We ran r2SCAN on a neutral Se vacancy in LaMo6Se8 (R-3) (site 6c at 0 0 0.24, Se-rich) and found that its ΔE_f is 2.9 eV.
We ran r2SCAN on a neutral Li vacancy in LiEu4B3N6 (Im-3m) (Li-rich) and found that its ΔE_f is 1.1 eV.
We ran r2SCAN on the neutral boron vacancy in orthorhombic V2B3 (Cmcm, #63) (4c site (0, 0.48, 0.25), under B-rich conditions) and found that its ΔE_f is 1.2 eV.
When the neutral germanium vacancy in hexagonal GeNb3S6 (P63/mcm, #193) (Ge-rich limit) is calculated with r2SCAN, the ΔE_f is 0.4 eV.
We ran r2SCAN on the neutral oxygen vacancy in tetragonal strontium peroxide (I4/mmm, #139) (O-rich limit) and found that its ΔE_f is 0.5 eV.
We ran r²SCAN+rVV10 on the neutral calcium vacancy in orthorhombic CaSr2P4 (Fdd2, #43) (Ca-rich limit) and found that its ΔE_f is 4.7 eV.
We ran r2SCAN on the neutral indium vacancy in rhombohedral In2Rh3S2 (R-3m, #166) (Wyckoff position 3b (0, 0, 0.5), in the In-rich limit) and found that its ΔE_f is 2.7 eV.
When the neutral lanthanum vacancy in tetragonal IrLaGe3 (I4mm, #107) (La-rich limit) is calculated with r2SCAN, the ΔE_f is 4.3 eV.